Calculated properties

- diffusion of the pair of substitutional Ti and a vacancy on Si sites along the (211) twin boundary in C11b WSi2: DFT-PBEsol (remark: not checked against measurements) E_seg relative to the same defect in bulk WSi2 (negative = bound) -1.89 eV